Calculated properties

r2SCAN+rVV10 run on β-Si3N4(0001) (6.0 NH2/nm², 6.0 NH/nm²), surface N atom (bonded to H and Si, and to Ga of the adsorbate; accepting an H bond from N, donating an H bond to N; level with the adsorbate-free surface's top heavy atom) beside the adsorbed product of the step N-H* + GaMe3 → N-GaMe2* + CH4, coverage 0.67 × 10¹⁴ cm⁻² (remark: the product may have lower forms) finished: length of the N–H bond = 1.02 Å, length of the N–Si bond = 1.72 Å, bond length between surface N and adsorbate Ga = 1.82 Å, d(H···A) of the H-bond accepted from N = 2.38 Å, H···acceptor distance of the hydrogen bond donated to N = 1.97 Å